First-principles data

Experimentally, InI (Cmcm) has a formation enthalpy of -116.3 kJ/mol (298 K). Calculations on InI (indium(I) iodide) (Fm-3m, #225) with DFT (PBEsol) yield an E_form of -0.5 eV per atom. Calculations on ordered Ga0.5Al0.5As0.5Sb0.5 (P3m1, #156) with PET-MAD-S 1.6 (machine-learned potential) yield an arithmetic mean of the Voigt and Reuss shear moduli of 32.57 GPa, a polycrystalline Young's modulus (Hill) of 81.91 GPa, a second-order elastic constant C11 of 99.89 GPa, a second-order elastic constant C12 of 36.49 GPa, a second-order elastic constant C13 of 27.05 GPa and a second-order elastic constant C33 of 127.1 GPa. Experimentally, Co2P (Pnma) has a formation enthalpy of -46.9 kcal/mol (298 K). With PET-OMat-S (machine-learned potential), we obtain for Co2P (dicobalt phosphide) (Pnma, #62) an E_form of -0.5 eV per atom. With HSE06@PBE, we obtain for Ga2AlP3 (P3m1, #156) a calculated Eg^dir of 2.839 eV.